First-principles data

Formula  Symmetry  Case  Theory  Result
Al4GaSb4As  Imm2  -  PBEsol  energy of formation -0.16 eV per atom
ScLu2AlO6  C2/m  -  HSE06  volume 11.1 Å³ per atom
In2B3As3Sb2  Imm2  at 16 GPa  HSE06  density of states within about 0.2 eV of the Fermi level 0.298 states/eV per atom
MgSO4  I4_1/amd  -  AM05  calculated smallest direct gap 5.923 eV